Simulation summary

Compound  System  Functional  Remark  Result
an adlayer of CH3O on Al-terminated Ni2Al3(10-11)  1.21 nm² cell  RPBE//rev-vdW-DF2  not checked against measurements; the surface itself rearranges; at best metastable in rev-vdW-DF2; the program warned about an electronic state; may be far too high, as forms that rebuild the surface were set aside  ΔEf per adsorbate at θ = 12.4 nm⁻² (ref. CH4(g), H2O(g), H2(g)) 1.19 eV
adlayer of EtCp on Al-terminated NiAl(100)  periodic surface cell of 1.49 square nanometres  r2SCAN+rVV10//rev-vdW-DF2  not checked against measurements; a forced packing, past saturation  mean energy of formation per adsorbate from CH4(g) and H2(g) at 5.4 per nm² 7.60 eV
an adlayer of atomic F on Al/Cu-terminated η2-CuAl(001) (axes b < c < a)  1.23 nm² cell  rev-vdW-DF2  not checked against measurements; the surface itself rearranges; at best metastable in rev-vdW-DF2; may be far too high, as forms that rebuild the surface were set aside  E_f per adsorbate at 10.6 nm⁻² (average, referenced to F2(g)) -4.32 eV; E_f per adsorbate at 13.0 nm⁻² (average, referenced to F2(g)) -4.22 eV
an adlayer of EtCp on Al/Ru-terminated RuAl(110)  1.77 nm² cell  rev-vdW-DF2  not checked against measurements  mean energy of formation per adsorbate from CH4(g) and H2(g) at 0.6 per nm² 5.16 eV; mean energy of formation per adsorbate from CH4(g) and H2(g) at 1.1 per nm² 5.16 eV; mean energy of formation per adsorbate from CH4(g) and H2(g) at 1.7 per nm² 5.17 eV; mean energy of formation per adsorbate from CH4(g) and H2(g) at 2.3 per nm² 5.29 eV; mean energy of formation per adsorbate from CH4(g) and H2(g) at 2.8 per nm² 5.57 eV; mean energy of formation per adsorbate from CH4(g) and H2(g) at 3.9 per nm² 5.96 eV
acac-covered Ir(100)  1.86 nm² cell, acac: acetylacetonate  rev-vdW-DF2  not checked against measurements  ΔEf per adsorbate at θ = 0.5 nm⁻² (ref. CH4(g), H2O(g), H2(g)) 3.56 eV; ΔEf per adsorbate at θ = 1.1 nm⁻² (ref. CH4(g), H2O(g), H2(g)) 3.50 eV; ΔEf per adsorbate at θ = 1.6 nm⁻² (ref. CH4(g), H2O(g), H2(g)) 3.50 eV; ΔEf per adsorbate at θ = 2.1 nm⁻² (ref. CH4(g), H2O(g), H2(g)) 3.65 eV; ΔEf per adsorbate at θ = 2.7 nm⁻² (ref. CH4(g), H2O(g), H2(g)) 3.72 eV; ΔEf per adsorbate at θ = 3.2 nm⁻² (ref. CH4(g), H2O(g), H2(g)) 4.12 eV